Crystal; System; Functional; Remark; Bond dissociation energy at 0 K [eV]
gas-phase dissociation SiMe2(CF3) → SiMe(CF3) + CH3; -; CCSD(T)//ωB97X-D3(BJ); not checked against measurements; 2.67
gas-phase dissociation PH(tBu) → PH + tBu; -; PBE0-D3(BJ)//ωB97X-D3(BJ); not checked against measurements; 2.48
gas-phase dissociation BH3(py) → BH3 + pyridine; py: pyridine; B2GP-PLYP-D3(BJ)//ωB97X-D3(BJ); not checked against measurements; 1.31
gas-phase dissociation Al(nPr)Cl → Al(nPr) + Cl; -; CCSD(T)//ωB97X-D3(BJ); not checked against measurements; 3.63
Si(CF3) + CF3 dissociation channel of the isolated Si(CF3)2 molecule; -; ωB97M-V//ωB97X-D3(BJ); not checked against measurements; 3.09
gas-phase dissociation ReMe4 → ReMe3 + CH3; -; PBE0-D3(BJ)//ωB97X-D3(BJ); not checked against measurements; 2.74
the gas-phase dissociation Te(SiH3)Cl → TeCl + SiH3; -; ωB97M-V//ωB97X-D3(BJ); not checked against measurements; 2.52
Ca(OH) + OH dissociation channel of the isolated Ca(OH)2 molecule; -; r2SCAN-D4//ωB97X-D3(BJ); not checked against measurements; 4.54
the gas-phase dissociation OsO2Cl → OsO2 + Cl; -; B2GP-PLYP-D3(BJ)//ωB97X-D3(BJ); not checked against measurements; 4.19
gas-phase dissociation Si(iBu)Cl3 → Si(iBu)Cl2 + Cl; -; PBE0-D3(BJ)//ωB97X-D3(BJ); not checked against measurements; 4.65
splitting of a free LuI2 molecule into neutral LuI and I fragments; -; r2SCAN-D4//ωB97X-D3(BJ); not checked against measurements; 3.47
splitting of a free C2F3Br molecule into neutral CFBrCF and F fragments; parent molecule: bromotrifluoroethylene; PBE0-D3(BJ)//ωB97X-D3(BJ); not checked against measurements; 5.31
gas-phase dissociation n-C3F7OCF=CF2 → CF3CFCF2OCFCF2 + F; parent molecule: perfluoro(propyl vinyl ether); ωB97M-V//ωB97X-D3(BJ); not checked against measurements; 5.00
splitting of a free GaCl3(PH3) molecule into neutral GaCl2(PH3) and Cl fragments; -; r2SCAN-D4//ωB97X-D3(BJ); not checked against measurements; 4.27
SiCl3 + SH dissociation channel of the isolated SiCl3(SH) molecule; -; r2SCAN-D4//ωB97X-D3(BJ); not checked against measurements; 3.62
gas-phase dissociation Ti(CH2SiMe3)Cl3 → Ti(CH2SiMe3)Cl2 + Cl; -; B2GP-PLYP-D3(BJ)//ωB97X-D3(BJ); not checked against measurements; 4.38
the gas-phase dissociation SnH(NMe2)2 → SnH(NMe2) + NMe2; -; PBE0-D3(BJ)//ωB97X-D3(BJ); not checked against measurements; 0.98
the gas-phase dissociation GaH(OMe) → Ga(OMe) + H; -; B2GP-PLYP-D3(BJ)//ωB97X-D3(BJ); not checked against measurements; 0.98
gas-phase dissociation Ti(NMe2)2 → Ti(NMe2) + NMe2; -; B2GP-PLYP-D3(BJ)//ωB97X-D3(BJ); "not checked against measurements; a ground state's spin is unsure"; 3.62
gas-phase dissociation SiF3(OMe) → SiF2(OMe) + F; -; B2GP-PLYP-D3(BJ)//ωB97X-D3(BJ); not checked against measurements; 6.97
the gas-phase dissociation Mo(CO)5(OH2) → Mo(CO)4(OH2) + CO; -; B2GP-PLYP-D3(BJ)//ωB97X-D3(BJ); not checked against measurements; 1.52
the gas-phase dissociation RuO2I2 → RuO2I + I; -; CCSD(T)//ωB97X-D3(BJ); "not checked against measurements; some of this molecule's thresholds have a large triples correction"; 1.57
splitting of a free WO2I2 molecule into neutral WOI2 and O fragments; -; CCSD(T)//ωB97X-D3(BJ); "not checked against measurements; some of this molecule's thresholds have a large triples correction"; 7.03
gas-phase dissociation GaF3(NHMe2) → GaF3 + HNMe2; -; B2GP-PLYP-D3(BJ)//ωB97X-D3(BJ); not checked against measurements; 1.89